First-principles data

Within PBE+D3(BJ), a neutral Se antisite on the S site (SeS) (site 3 of 6) in Sn2S3Se [P3m1, trigonal] (36-atom simulation cell) is found to have a mean radial shift ⟨Δr⟩ of the defect's first neighbours (negative if inward) of 0.038 angstrom and a maximum host-atom displacement Δr_max of 0.041 angstrom.
A neutral Hf antisite on the Ta site (HfTa) (site 1 of 2) in NbTa2Hf2C5 [Cm, monoclinic] (30-atom simulation cell) was studied in r2SCAN meta-GGA, where its mean radial shift ⟨Δr⟩ of the defect's first neighbours (negative if inward) equals 0.028 angstrom and its maximum host-atom displacement Δr_max equals 0.031 angstrom.